DFT results

Formula; Case; Theory; Remark; std. dev. of formation energy over sites, q = 0 [eV]
an O vacancy in amorphous In-Ga-Zn oxide (In:Ga:Zn = 5:1:3); Fermi level at the conduction band minimum, against ½O2; DD-PBE0; "a learned potential made the glass; not checked against measurements; some of its traps are shallow in r2SCAN, and may ionise in a larger cell"; 0.37